formula, symmetry, system, functional, result
Os1 Te2, Pnnm, -, HSE06 + SOC, "S (undoped, τ ∝ 1/DOS, 600 K) -158 uV/K; S (undoped, τ ∝ 1/DOS, 900 K) -189 uV/K"
P2 Zn1, Pna2_1, -, r2SCAN meta-GGA, largest ω_LO among the polar modes 474 cm⁻¹
Al1 B14 Li1, Imma, electrons as charge carriers, HSE06 + SOC, thermoelectric power (TEP) at 300 K with doping of 1e+18 per cubic centimetre -455 uV/K; thermoelectric power (TEP) at 300 K with doping of 1e+19 per cubic centimetre -260 uV/K; thermoelectric power (TEP) at 300 K with doping of 1e+20 per cubic centimetre -96 uV/K; thermoelectric power (TEP) at 300 K with doping of 1e+21 per cubic centimetre -22 uV/K
As2 La1, Cc, "As 3d level, reference: arsenic, in space group 166", r2SCAN meta-GGA, electron binding energy with the valence band edge E_v taken as zero 40.08 eV; BE shift -1.62 eV; initial-state BE shift -1.73 eV; final-state part of the XPS binding energy shift 0.11 eV